Simulation summary

When MoCrB$_{4}$ (P6/mmm) ([1$\bar{1}$00] axis strained by +2.25%, remaining dimensions unchanged) is calculated with DFT-PBE, the density of states within about 0.4 eV of the Fermi energy is 0.450 states/eV per atom, the highest spin magnetic moment among all atomic sites is 1.985 Bohr magnetons, the E$_{strained}$ − E$_{unstrained}$ is 7.481 meV per atom and the uniaxial stress σ (positive in tension) is 12.72 GPa.

We ran DFT (LDA) on CuCrTiS4 (Imma) and found that its density of states within about 0.4 eV of the Fermi energy is 0.328 states/eV per atom, its spin polarization near E$_{F}$ is 36.90 % and its highest spin magnetic moment among all atomic sites is 3.056 Bohr magnetons.

When W3NbS4Te4 (Pm) is calculated with DFT-PBE, the density of states within about 0.4 eV of the Fermi energy is 0.352 states/eV per atom.

When Mo$_{3}$AlC$_{2}$ MAX phase (+2.4% (0001) biaxial strain, out-of-plane dimension fixed) is calculated with DFT (r2SCAN), the density of states within about 0.4 eV of the Fermi energy is 0.722 states/eV per atom, the E$_{strained}$ − E$_{unstrained}$ is 22.11 meV per atom and the mean in-plane stress σ$_{∥}$ (positive = tensile) is 10.99 GPa.

We ran DFT-PBEsol on PbSiCSn (Cm) (at p = 1 GPa) and found that its density of states within about 0.4 eV of the Fermi energy is 0.331 states/eV per atom.

We ran rev-vdW-DF2 on W$_{3}$MoSe$_{2}$Te$_{6}$ (Pm) ((001) plane strained biaxially by -3%) and found that its density of states within about 0.4 eV of the Fermi energy is 0.293 states/eV per atom, its E$_{strained}$ − E$_{unstrained}$ is 25.73 meV per atom and its mean in-plane stress σ$_{∥}$ (positive = tensile) is -5.841 GPa.

We ran DFT-PBEsol on InVSe$_{4}$ (P2$_{1}$/c) ([010] axis strained by +1%, remaining dimensions unchanged) and found that its density of states within about 0.4 eV of the Fermi energy is 0.535 states/eV per atom, its spin polarization near E$_{F}$ is 14.31 %, its highest spin magnetic moment among all atomic sites is 1.486 Bohr magnetons, its E$_{strained}$ − E$_{unstrained}$ is 0.854 meV per atom and its uniaxial stress σ (positive in tension) is 1.342 GPa.

When TaNb$_{2}$C$_{3}$ (C2/m) (C2/m-ordered, unlike-pair fraction 44%) is calculated with DFT-PBE, the density of states within about 0.4 eV of the Fermi energy is 0.440 states/eV per atom.

We ran DFT-PBEsol on Cr3SiO8 (Pmmm) (+2.4% uniaxial strain along [001], other dimensions held) and found that its density of states within about 0.4 eV of the Fermi energy is 0.334 states/eV per atom, its spin polarization near E$_{F}$ is 98.51 % and its highest spin magnetic moment among all atomic sites is 2.137 Bohr magnetons.

We ran DFT-PBE on Hf$_{5}$ZrN$_{6}$ (P2/m) and found that its density of states within about 0.4 eV of the Fermi energy is 0.292 states/eV per atom.

When Ti$_{4}$CoAl$_{7}$ (Imm2) ((001) plane strained biaxially by -4.5%) is calculated with PBE+rVV10L, the density of states within about 0.4 eV of the Fermi energy is 0.565 states/eV per atom.

We ran TPSS on ordered Hf$_{0.5}$Ti$_{0.5}$N (Cm) and found that its density of states within about 0.4 eV of the Fermi energy is 0.387 states/eV per atom.

We ran DFT-PBE on WZrTi$_{2}$Si$_{8}$ (Amm2) and found that its density of states within about 0.4 eV of the Fermi energy is 0.409 states/eV per atom.

When Co4NiSi10 (C2/m) (-0.8% uniaxial strain along [001]) is calculated with optB88-vdW, the density of states within about 0.4 eV of the Fermi energy is 0.289 states/eV per atom.

We ran DFT (LDA) on Ti$_{2}$NbCo$_{8}$Cu (Pmm2) ((001) plane strained biaxially by -1%) and found that its density of states within about 0.4 eV of the Fermi energy is 1.342 states/eV per atom.

When B-phase vanadium dioxide (sheared by +2.25% between the [010] and [100] axes) is calculated with DFT-PBE, the density of states within about 0.4 eV of the Fermi energy is 0.417 states/eV per atom, the spin polarization near E$_{F}$ is 92.45 %, the highest spin magnetic moment among all atomic sites is 1.169 Bohr magnetons, the E$_{strained}$ − E$_{unstrained}$ is 0.978 meV per atom and the stress in shear is 1.251 GPa.